wurtzite MgO (P63mc) was studied in rigid-ion Morse (force field), where its Voigt–Reuss–Hill shear modulus equals 28.04 GPa, its modulus of elasticity (Hill average) equals 77.80 GPa, its second-order elastic constant C11 equals 171.6 GPa, its second-order elastic constant C12 equals 116.5 GPa, its second-order elastic constant C13 equals 103.4 GPa and its second-order elastic constant C33 equals 109.0 GPa. In experiments on MgO (Fm-3m), the shear modulus is 129 GPa and the Young's modulus is 310 GPa (ceramic, 298 K).
Fe9CoPtPd (Pm) was studied in PET-OMat-S (machine-learned potential), where its Voigt–Reuss–Hill shear modulus equals 56.81 GPa, its modulus of elasticity (Hill average) equals 152.7 GPa, its polycrystalline Poisson's ratio ν (Hill average) equals 0.344, its isotropic aggregate VP equals 5.016 km/s, its S-wave velocity of the polycrystalline material equals 2.445 km/s and its Debye temperature from elastic constants equals 351.7 K.